Computed values

When palladium on the carbon site (Pd(C)) in 4H-CSi (4H phase, 1×10²⁰ cm⁻³ defects on C h sites, charge state +2, without free-carrier scattering) is calculated with PBEsol (partly with r2SCAN force constants) + T-matrix and Boltzmann transport (remark: the same calculation in r2SCAN missed its lab check on dopants that give free carriers; the defect's scattering is probably a little low; from a small supercell, whose images affect the defect strongly), the defect contribution to the mean phonon scattering rate at 2 THz is 510 ns⁻¹, the defect contribution to the mean phonon scattering rate at 3 THz is 19 ns⁻¹, the defect contribution to the mean phonon scattering rate at 4 THz is 14 ns⁻¹, the defect contribution to the mean phonon scattering rate at 6 THz is 33 ns⁻¹, the defect contribution to the mean phonon scattering rate at 8 THz is 100 ns⁻¹ and the defect contribution to the mean phonon scattering rate at 12 THz is 120 ns⁻¹.